[r²SCAN] Pd3NiFe8 (113) surface (space group P4/mmm, #123): workfunction = 4.7 eV
[r²SCAN+rVV10] scandium monotelluride (ScTe) (space group P4/nmm, #129), (001)-oriented surface: workfunction = 3.7 eV
[r²SCAN] AlGa2Li (111) surface (space group P4/mmm, #123): workfunction = 4.0 eV
[r²SCAN] GaFe3Mn (11-1) surface (space group P2_1/m, #11): workfunction = 3.8 eV